DFT results

MACE-MPA-0 (machine-learned potential) gives Ga5NSb4 in Imm2 a heat of formation of -0.06 eV atom⁻¹.